First-principles data

Crystal	Symmetry	Case	Theory	Remark	Result	experiment
Ge2Ga2Te5	P-3m1	at 1 GPa	rVV10	-	DOS(EF) 0.413 states/eV per atom	-
SnCO4	Cc	-	r2SCAN+rVV10	doubtful	harmonic mean of the directional hole effective masses 5.359 m0	-
InGaO3 II	-	+1% uniaxial strain along [0001]	r2SCAN+D3(BJ)	-	calculated electronic band gap 2.15 eV	unstrained InGaO3 (β-Ga2O3 type, C2/m): band gap 3.3 eV (approximate)
LuCoMnO4	R3m	-	WC	doubtful	DOS within ~0.2 eV of EF 0.283 states/eV per atom; spin polarization P close to the Fermi level -70.98 %	-
BiSb	F-43m	-	r2SCAN+rVV10	doubtful: it includes the strain energy of another functional's geometry	formation energy 0.34 eV atom⁻¹	-
ordered Ga0.75Al0.25P0.125As0.875	P3m1	-	PBEsol+D3	doubtful: it includes the strain energy of another functional's geometry	formation energy -0.34 eV atom⁻¹	-
BaHfS3	I4/mcm	-	DFT (PBEsol)	doubtful	harmonic mean of the directional hole effective masses 0.357 m0	-
HfTiN	Cmmm	-	DFT (PBE)	-	DOS within ~0.2 eV of EF 0.466 states/eV per atom	-
Mg5ZnS6	Cmmm	-	MACE-MPA-0 (machine-learned potential)	-	VRH shear modulus G 46.75 GPa; aggregate Young's modulus Y (VRH) 115.4 GPa; isotropic Poisson ratio (VRH) 0.234; polycrystalline longitudinal elastic wave velocity vl 6.714 km/s; transverse sound velocity vt of the polycrystalline aggregate 3.955 km/s; elastic Debye temperature θD 502.0 K	-
ScAgO2	P63/mmc	-	r2SCAN meta-GGA	-	frequency of the lowest Γ-point optical mode (negative values denote imaginary frequencies) 39.63 1/cm; average ε∞ 5.378; isotropically averaged refractive index n(λ → ∞) 2.319; refractive index difference ne − no -0.091	-
LaPt5	P6/mmm	-1.6% uniaxial strain along [1-100]	optB88-vdW	doubtful	DOS within ~0.2 eV of EF 0.745 states/eV per atom	-
YScIn2N4	Pmmm	+2% uniaxial strain along [001]	DFT (PBEsol)	-	energy difference ΔE with respect to the unstrained lattice 4.405 meV per atom; applied uniaxial stress (σ > 0 for tension) 5.682 GPa	-